{"formula": "Hf2 Ni1 W1", "sg": "P4/mmm", "xc": "HSE06", "compression modulus [GPa]": 162}
{"formula": "F5 La1 Sr1", "sg": "C2/c", "xc": "HSE06", "calculated band gap Eg [eV]": 9.10}
{"formula": "Cd1 Hg5 S2 Te4", "sg": "P3m1", "xc": "Stillinger-Weber (force field)", "remark": "without LO-TO splitting", "ω_max(Γ) [cm-1]": 320}
{"formula": "Ba1 Bi2 O3 S3", "sg": "Cm", "xc": "SevenNet-0 (machine-learned potential)", "Debye temperature derived from elastic moduli [K]": 193.8}
{"formula": "Sr2TeBr2", "sg": "R-3m", "case": "+0.75% uniaxial strain along [0001]", "xc": "rVV10", "atomic volume [Å3/atom]": 37.1}
{"formula": "Mo1 S3 Ta1 Te1", "sg": "P3m1", "case": "(0001) biaxial strain, ε = -1%", "xc": "rVV10", "remark": "doubtful: two programs disagree under rVV10", "density of electronic states g(E) within roughly 0.2 eV on either side of the Fermi level [states/eV per atom]": 0.597}
{"formula": "Cu1 Ti1 W1", "sg": "P4/nmm", "xc": "vdW-DF2", "calculated band gap Eg [eV]": 0.00}
{"formula": "Al3 Ga1 Mg2 O8", "sg": "R-3m", "xc": "HSE06", "calculated band gap Eg [eV]": 6.39}
{"formula": "Cd4 Pd1 Sr1", "sg": "P-6m2", "xc": "HSE06", "density of electronic states g(E) within roughly 0.2 eV on either side of the Fermi level [states/eV per atom]": 0.435, "arithmetic mean of the Voigt and Reuss shear moduli [GPa]": 21.90, "VRH Young's modulus [GPa]": 57.83, "single-crystal elastic constant C11 [GPa]": 77.03, "single-crystal elastic constant C12 [GPa]": 34.22, "single-crystal elastic constant C13 [GPa]": 41.15}
{"formula": "Ta2 Ti1", "sg": "I4/mmm", "xc": "PBEsol", "density of electronic states g(E) within roughly 0.2 eV on either side of the Fermi level [states/eV per atom]": 1.810, "average electron speed at the Fermi level [10⁵ m/s]": 3.416, "ħω_p (directional average) [eV]": 6.638, "ab-plane unscreened plasma frequency [eV]": 7.020, "intraband plasma energy for polarisation parallel to the c axis [eV]": 5.799, "ρ0λ averaged over transport directions [10⁻¹⁶ Ω m²]": 4.556}
{"formula": "LuAlBr6", "sg": "C2", "xc": "optB88-vdW", "average electron effective mass [m_0]": 0.60}
{"formula": "As1 Cl1 Sr2", "sg": "R-3m", "xc": "BEEF-vdW", "single-crystal elastic constant C13 [GPa]": 15.22, "single-crystal elastic constant C33 [GPa]": 37.64, "single-crystal elastic constant C44 [GPa]": 14.65, "Voigt-Reuss-Hill Poisson ratio ν_VRH": 0.245, "polycrystalline longitudinal sound velocity [km s⁻¹]": 3.690, "vt (polycrystal) [km s⁻¹]": 2.143}